First-principles data

Within harmonic transition-state theory on optB88-vdW//rev-vdW-DF2, the reaction W(C6H6)2* + O* → W(C6H6)* + cyclo[CH(O)CHCHCHCHCH]* on W(110) (remark: the same calculation in rev-vdW-DF2 missed its lab check on barriers; only an estimate, as no saddle converged) is found to have a log10 of the forward rate constant in s⁻¹ (200 °C, per site at unit coverages) of -2.4, a log10 of the forward rate constant in s⁻¹ (300 °C, per site at unit coverages) of 0.2 and a log10 of the forward rate constant in s⁻¹ (400 °C, per site at unit coverages) of 2.0.

Within harmonic transition-state theory on rev-vdW-DF2, the reaction Al(CH3CH(CH2)CH3)2(dmap)* → Al(CH3CH(CH2)CH3)(dmap)* + CH3CH(CH2)CH3* on Al/Cu-terminated θ-CuAl2(101) (dmap: 1-dimethylamino-2-propoxide) (remark: this method missed its lab check on barriers) is found to have a log10 of the forward rate constant in s⁻¹ (200 °C) of 3.3, a log10 of the forward rate constant in s⁻¹ (300 °C) of 4.9, a log10 of the forward rate constant in s⁻¹ (400 °C) of 6.0, a log10 of the backward rate constant in s⁻¹ (300 °C, per site at unit coverages) of 0.6 and a log10 of the reaction probability per collision from the gas (300 °C) of -0.3.

Within harmonic transition-state theory on optB88-vdW//rev-vdW-DF2, the reaction CoCp(CO)2* → CoCp(CO)* + CO* on Co/Si-terminated CoSi2(110) (remark: the same calculation in rev-vdW-DF2 missed its lab check on barriers; it probably has a faster way to split) is found to have a log10 of the forward rate constant in s⁻¹ (200 °C) of 9.6, a log10 of the forward rate constant in s⁻¹ (300 °C) of 10.2, a log10 of the forward rate constant in s⁻¹ (400 °C) of 10.6, a log10 of the backward rate constant in s⁻¹ (300 °C, per site at unit coverages) of -0.5 and a log10 of the reaction probability per collision from the gas (300 °C) of 0.0.

the reaction Ru(dmbd)(CO)3* → Ru(CH3C(CH)C(CH2)CH3)(CO)3* + H* on Al/Ru-terminated RuAl(110) (dmbd: 2,3-dimethylbutadiene) was studied in harmonic transition-state theory on RPBE//rev-vdW-DF2, where its log10 of the forward rate constant in s⁻¹ (200 °C) equals 11.0, its log10 of the forward rate constant in s⁻¹ (300 °C) equals 11.4, its log10 of the forward rate constant in s⁻¹ (400 °C) equals 11.7, its log10 of the backward rate constant in s⁻¹ (300 °C, per site at unit coverages) equals 1.3 and its log10 of the reaction probability per collision from the gas (300 °C) equals -5.1.

the reaction Rh(hfac)(CO)2* → Rh(CF3C(O)CC(CF3)O)(CO)2* + H* on Rh(211) precovered with 10.1 H per nm² (1.78 nm² cell, hfac: hexafluoroacetylacetonate) was studied in harmonic transition-state theory on r²SCAN+rVV10//rev-vdW-DF2 (remark: the same calculation in rev-vdW-DF2 missed its lab check on clean surfaces' barriers; the barrier may be far too high, as the path may not begin at the reactant's lowest pose; the slab's lower magnetic state isn't used; may be too fast, as any rise to the separated fragments isn't counted), where its log10 of the forward rate constant in s⁻¹ (200 °C) equals -0.6, its log10 of the forward rate constant in s⁻¹ (300 °C) equals 2.0, its log10 of the forward rate constant in s⁻¹ (400 °C) equals 3.8 and its log10 of the reaction probability per collision from the gas (300 °C, if the layer doesn't block it) equals 0.0.

Within harmonic transition-state theory on RPBE//rev-vdW-DF2, the elementary step AlCl2* + * → AlCl* + Cl* on Ni2Al3(10-11) with Al termination is found to have a log10 of the forward rate constant in s⁻¹ (200 °C) of 10.3, a log10 of the forward rate constant in s⁻¹ (300 °C) of 10.7, a log10 of the forward rate constant in s⁻¹ (400 °C) of 10.9 and a log10 of the backward rate constant in s⁻¹ (300 °C, per site at unit coverages) of 5.1.

Within harmonic transition-state theory on optB88-vdW//rev-vdW-DF2, the reaction CH3OH* → CH2OH* + H* on Ir(111) precovered with 1.9 (MeCp) per nm² (1.61 nm² cell) (remark: the same calculation in rev-vdW-DF2 missed its lab check on clean surfaces' barriers) is found to have a log10 of the forward rate constant in s⁻¹ (200 °C) of 3.4, a log10 of the forward rate constant in s⁻¹ (300 °C) of 4.8, a log10 of the forward rate constant in s⁻¹ (400 °C) of 5.8 and a log10 of the backward rate constant in s⁻¹ (300 °C, per site at unit coverages) of 5.5.

O transfer to the surface (WO2Cl2* → WOCl2* + O*) on the Si-terminated (112) slab of tetragonal WSi2 with a preadsorbed I layer of 5.6 atoms nm⁻² (surface cell area 1.24 nm²) was studied in harmonic transition-state theory on rev-vdW-DF2 (remark: this method missed its lab check on clean surfaces' barriers; the surface itself rearranges; the layer rearranges into a lower form than its reference; an adsorbed state may be short-lived; counts from the reactant's rearranged layer; the top may be too high, as its layer is in a higher form than the reactant's; may include a further rebuilding of the surface; may be too fast, as any rise to the separated fragments isn't counted), where its log10 of the forward rate constant in s⁻¹ (200 °C) equals 5.4, its log10 of the forward rate constant in s⁻¹ (300 °C) equals 6.7 and its log10 of the forward rate constant in s⁻¹ (400 °C) equals 7.7.

bond scission in SiClF2* yielding SiClF* + F* on Si-terminated HfSi(210) (axes chosen so that b < c < a) was studied in harmonic transition-state theory on rev-vdW-DF2 (remark: this method missed its lab check on barriers), where its log10 of the forward rate constant in s⁻¹ (200 °C) equals 9.9, its log10 of the forward rate constant in s⁻¹ (300 °C) equals 10.4, its log10 of the forward rate constant in s⁻¹ (400 °C) equals 10.8 and its log10 of the backward rate constant in s⁻¹ (300 °C, per site at unit coverages) equals 9.9.

Within harmonic transition-state theory on RPBE//rev-vdW-DF2, the reaction SiH3Cl* → SiH3* + Cl* on Si-terminated NiSi2(111) precovered with 1.7 PF3 per nm² (1.15 nm² cell) (remark: only an estimate, as no saddle converged; the reactant is unbound in this method, so this means little) is found to have a log10 of the forward rate constant in s⁻¹ (200 °C) of 4.5, a log10 of the forward rate constant in s⁻¹ (300 °C) of 5.7 and a log10 of the forward rate constant in s⁻¹ (400 °C) of 6.5.

Cl loss from Ta(CH3)3Cl2* to give Ta(CH3)3Cl* and Cl* on the Al-terminated (110) facet of Al3Ta already carrying 17.2 Al adatoms per nm² (surface cell area 1.4 nm²) was studied in harmonic transition-state theory on rev-vdW-DF2 (remark: this method missed its lab check on clean surfaces' barriers; may be too fast, as any rise to the separated fragments isn't counted), where its log10 of the forward rate constant in s⁻¹ (200 °C) equals 9.3, its log10 of the forward rate constant in s⁻¹ (300 °C) equals 9.9, its log10 of the forward rate constant in s⁻¹ (400 °C) equals 10.3 and its log10 of the reaction probability per collision from the gas (300 °C) equals -3.3.

Within harmonic transition-state theory on rev-vdW-DF2, AlH(CH3)2* dissociation to Al(CH3)2* and H* on the Al/Co-terminated CoAl(110) surface at a preadsorbed Al coverage of 14.3 nm⁻² (surface cell area 0.91 nm²) (remark: this method missed its lab check on clean surfaces' barriers; it may split as it lands) is found to have a log10 of the forward rate constant in s⁻¹ (200 °C) of 11.9, a log10 of the forward rate constant in s⁻¹ (300 °C) of 12.2 and a log10 of the forward rate constant in s⁻¹ (400 °C) of 12.4.

the reaction Sc(Me-amd)3* + H* → Sc(Me-amd)2* + HMe-amd* on Al/Sc-terminated Al3Sc(111) precovered with 6.9 H per nm² (2.03 nm² cell, HMe-amd: N,N'-dimethylacetamidine, Me-amd: N,N'-dimethylacetamidinate) was studied in harmonic transition-state theory on rev-vdW-DF2 (remark: this method missed its lab check on clean surfaces' barriers; the search may have missed a lower arrangement of the layer; the barrier may be too low, as DFT didn't follow the whole path; a lower path may have been missed; only an estimate, as no saddle converged; may be too fast, as any rise to the separated fragments isn't counted), where its log10 of the forward rate constant in s⁻¹ (200 °C, per site at unit coverages) equals -0.1, its log10 of the forward rate constant in s⁻¹ (300 °C, per site at unit coverages) equals 2.2 and its log10 of the forward rate constant in s⁻¹ (400 °C, per site at unit coverages) equals 3.9.

Within harmonic transition-state theory on optB88-vdW//rev-vdW-DF2, the reaction Ru(CO)4* → Ru(CO)3* + CO* on Ru/Si-terminated CsCl-type RuSi(110) precovered with 4.1 CO per nm² (surface cell area 0.97 nm²) (remark: the same calculation in rev-vdW-DF2 missed its lab check on clean surfaces' barriers; it may split as it lands; the barrier may be too high, as the path starts above the reactants' lowest state; the saddle has no imaginary mode on a rigid slab; may be too fast, as any rise to the separated fragments isn't counted) is found to have a log10 of the forward rate constant in s⁻¹ (200 °C) of 9.3, a log10 of the forward rate constant in s⁻¹ (300 °C) of 9.8 and a log10 of the forward rate constant in s⁻¹ (400 °C) of 10.2.

the reaction SiF* → F* + Si* on Si-terminated ZrSi2(021) (axes c < a < b) was studied in harmonic transition-state theory on rev-vdW-DF2 (remark: this method missed its lab check on barriers), where its log10 of the forward rate constant in s⁻¹ (200 °C) equals 1.3, its log10 of the forward rate constant in s⁻¹ (300 °C) equals 3.3, its log10 of the forward rate constant in s⁻¹ (400 °C) equals 4.7 and its log10 of the backward rate constant in s⁻¹ (300 °C, per site at unit coverages) equals 3.6.

the MoI4* + Si* → MoI3* + SiI* step on Si-terminated Mo3Si(110) bearing a Si precoverage of 8.9 atoms per nm² (surface cell area 1.35 nm²) was studied in harmonic transition-state theory on optB88-vdW//rev-vdW-DF2 (remark: the same calculation in rev-vdW-DF2 missed its lab check on clean surfaces' barriers; may be too fast, as any rise to the separated fragments isn't counted), where its log10 of the forward rate constant in s⁻¹ (200 °C, per site at unit coverages) equals 7.4, its log10 of the forward rate constant in s⁻¹ (300 °C, per site at unit coverages) equals 8.3 and its log10 of the forward rate constant in s⁻¹ (400 °C, per site at unit coverages) equals 9.0.